Simulation summary

Ge3ScGaTe6 in R3m / HSE / density of states within about 0.4 eV of the Fermi level: 0.274 states/eV per atom
Ta10NbV in C2/m / HSE / density of states within about 0.4 eV of the Fermi level: 1.062 states/eV per atom
orthorhombic CaIrFeGe2 in F222 / GGA-PBEsol (remark: doubtful: it relaxed to a cell whose proportions differ from the given one's by over 8%) / density of states within about 0.4 eV of the Fermi level: 0.691 states/eV per atom / spin polarisation near the Fermi level: -41.33 % / largest spin moment on one atom: 0.885 μB
hexagonal ZrNbTiN3 in P6322 / PBEsol+SOC / density of states within about 0.4 eV of the Fermi level: 0.549 states/eV per atom